Simulation summary

## a-HfO2 on monolayer WS2, O vacancy (charge +2; 1.1 Å into the amorphous HfO2 from the interface; nearest its centre are O at 1.1 Å, Hf at 1.9 Å and Hf at 2.5 Å) in a stack
PBEsol on HSE06+D3(BJ) geometries results
remark: atoms' shifts narrowly missed their lab check; one small model of the interface; atoms move off their sites; the defect has rebonded away from its first site
change in initial-state O 1s binding energy caused by the defect at one atom 3.4 Å from its centre: 0.31 eV
change in initial-state O 1s binding energy caused by the defect at one atom 3.6 Å from its centre: 0.74 eV
change in initial-state O 1s binding energy caused by the defect at one atom 3.7 Å from its centre: 0.33 eV
change in initial-state O 1s binding energy caused by the defect at one atom 3.9 Å from its centre: 0.68 eV
change in initial-state O 1s binding energy caused by the defect at one atom 4.1 Å from its centre: 0.18 eV